Compound, System, Method, Remark, "log₁₀(k_−1/s⁻¹), reverse step, per site with θ = 1 for each reacting adsorbate, T = 300 °C"
H2* + F* → HF* + H* on Rh(111) (11.9 F/nm² precoverage), slab cell with a surface area of 1.01 nm², harmonic transition-state theory on rev-vdW-DF2, this method missed its lab check on clean surfaces' barriers; an adsorbed state may be short-lived, -3.0
reaction Ru(CH2CHCHCH2)(PhEt)* → Ru(cyclo[C(CHCH3)CHCHCHCHCH])(CH2CHCHCH2)* + H* on Ru(0001), PhEt: ethylbenzene, harmonic transition-state theory on optB88-vdW//rev-vdW-DF2, "the same calculation in rev-vdW-DF2 missed its lab check on barriers; an adsorbate's ring lies on the surface, and has nearly left its metal; the barrier may be far too high, as the path may not begin at the reactant's lowest pose", -1.0